Calculated properties

DFT (r2SCAN) run on BaSrMgAs₂(100) [Cmc2₁], slab thickness = 6.8 Å finished: surface energy γ = 0.93 J m-2
r²SCAN+rVV10 run on Sr₄Mg₄GaSiSn₂ [Pm] finished: formation energy per atom = -0.55 eV/atom
hybrid DFT (HSE06) run on TiMnO₄ [I4̄m2], vanadium on the manganese site, 1 of 5 replaced finished: calculated maximum gap around the Fermi energy = 1.164 eV, calculated energy of the lowest unoccupied state relative to the highest occupied state = 0.077 eV, cell spin magnetic moment = 13 Bohr magnetons, largest single-site spin moment (m_max) = 3.193 Bohr magnetons
hybrid DFT (HSE06) run on LaPdAuSn₂(010) [P2₁/m], slab thickness = 9.2 Å finished: density of states N(E) averaged over approximately E_F ± 0.2 eV = 0.441 states/eV per atom
hybrid DFT (HSE06) run on TiPt₃Si₆(112̄0) [P3m1], slab thickness = 7.6 Å finished: electron work function = 4.82 eV
HSE12s run on Cu₇Zn [Fm3̄m], neutral zinc-site vacancy, supercell of 32 atoms finished: density of states N(E) averaged over approximately E_F ± 0.4 eV = 0.234 states/eV per atom
vdW-DF3-opt1 run on TaNb₂C₂(112̄0) [R3̄m], slab thickness = 9.4 Å finished: calculated band gap E_g = 0.00 eV
r²SCAN+rVV10 run on double perovskite Sr₂CoTeO₆, nickel on the cobalt site, 1 of 4 replaced finished: cell spin magnetic moment = 11 Bohr magnetons, largest single-site spin moment (m_max) = 2.637 Bohr magnetons
hybrid DFT (HSE06) run on V₂IrRh₅ [Amm2] finished: incompressibility = 308 GPa
PET-OMAD-S (machine-learned potential) run on La3Pt4Ge2 [C2/m], neutral La vacancy (site 1 of 2), 27-atom cell, from the pure elements finished: formation energy E_f = 4.52 eV
DFT (PBEsol) run on MgHf2Pt4Zn [R-3m], (10-10) surface, 6.5 Å film finished: surface energy γ = 1.76 J m-2
PET-OMat-S (machine-learned potential) run on KVCl₆ [F4̄3m] finished: incompressibility = 7 GPa
DFT (PBEsol) run on Pd₄Ag₃Cu [C2/m], cadmium on the palladium site, 1 of 16 replaced finished: substitution energy = -0.65 eV
r²SCAN+D3(BJ) run on LaAgF4 [P4/mmm], (101) surface, 13.2 Å film finished: electron affinity χ = 2.90 eV
DFT (PBEsol) run on Ba₂Ti₅O₉ [P4/mmm] finished: density of states N(E) averaged over approximately E_F ± 0.4 eV = 0.341 states/eV per atom
r²SCAN+D3(BJ) run on Al₄Zr₂C₅ [R3̄m], fluorine on the carbon site (next to 3 Al and 3 Zr), 1 of 20 replaced finished: density of states N(E) averaged over approximately E_F ± 0.4 eV = 0.124 states/eV per atom
DFT (r2SCAN) run on InAlPAs [I2₁2₁2₁], neutral aluminum-site vacancy, 32-atom host supercell, chemical potentials taken from the elemental phases finished: formation energy E_f = 4.97 eV
HISS run on Mg2LaSi2 [P4/mmm], neutral Si interstitial, 40-atom cell finished: density of states N(E) averaged over approximately E_F ± 0.4 eV = 0.258 states/eV per atom
DFT (r2SCAN) run on Au₈Ge(110) [I4/mmm], slab thickness = 6.2 Å finished: mean nearest-neighbour distance = 2.858 Å, separation of the film's two opposite outermost atomic planes = 4.107 Å, minimum interatomic distance = 2.844 Å
DFT (PBEsol) run on MgRuO₄, (001)-oriented slab, ~8 Å slab cut parallel to {101} of the tetragonal parent structure, with S occupying the outermost O sites finished: density of states N(E) averaged over approximately E_F ± 0.2 eV = 0.544 states/eV per atom, spin polarization around the Fermi energy = 26.68 %, largest single-site spin moment (m_max) = 0.809 Bohr magnetons
WC run on Pb₅SnTe₆(010) [C2/m], slab thickness = 6.8 Å (remark: doubtful: it includes the strain energy of another functional's geometry) finished: surface energy γ = 0.55 J m-2
PBEsol+D3(BJ) run on Ga₃PAs₂(010) [Cc], slab thickness = 11.8 Å (remark: doubtful: it includes the strain energy of another functional's geometry) finished: surface energy γ = 1.06 J m-2
DFT-LDA run on Ba₃Ta₂O₈ [R3̄m], tungsten on the tantalum site, 1 of 4 replaced finished: cell spin magnetic moment = 0.907 Bohr magnetons, largest single-site spin moment (m_max) = 0.520 Bohr magnetons
DFT-LDA run on TaMoIr2 [P4/mmm], neutral Ta vacancy, 32-atom cell, from the pure elements (remark: doubtful: it includes the strain energy of another functional's geometry) finished: formation energy E_f = 4.85 eV
hybrid DFT (HSE06) run on GaAl₅P₂As₄ [P3m1], neutral aluminum-on-phosphorus antisite (next to 4 Al), 48-atom host supercell, chemical potentials taken from the elemental phases (remark: doubtful: it includes the strain energy of another functional's geometry) finished: formation energy E_f = 4.42 eV
DFT (r2SCAN) run on MnPt₄Zn₃ [Pmmm] finished: formation energy per atom = -0.65 eV/atom
hybrid DFT (HSE06) run on AgHg2BSe4 [I-4], (100) surface, 8.6 Å film finished: valence band maximum below the vacuum level = 5.39 eV
DFT (PBEsol) run on Ag₅F₃Br₂(100) [C2/m], slab thickness = 5.1 Å finished: surface energy γ = 0.24 J m-2
hybrid DFT (HSE06) run on cadmium monoxide(0001) [P6₃/mmc], slab thickness = 4.7 Å finished: electron affinity χ = 4.14 eV
hybrid DFT (HSE06) run on SrThBr6, I substituting for Br (next to 2 Th) in a sheet, 1 in 24 finished: calculated maximum gap around the Fermi energy = 3.619 eV, calculated energy of the lowest unoccupied state relative to the highest occupied state = 3.619 eV
DFT (r2SCAN) run on VCoPt₁₄ [P4/mmm], neutral platinum-site vacancy (site 2 of 5), supercell of 32 atoms finished: density of states N(E) averaged over approximately E_F ± 0.4 eV = 1.108 states/eV per atom, spin polarization around the Fermi energy = 5.74 %, largest single-site spin moment (m_max) = 2.328 Bohr magnetons
MS-PBEl run on Bi6TeO12 [R-3], Ge substituting for Bi, 16.7% Ge finished: cell spin magnetic moment = 1 Bohr magnetons, largest single-site spin moment (m_max) = 0.361 Bohr magnetons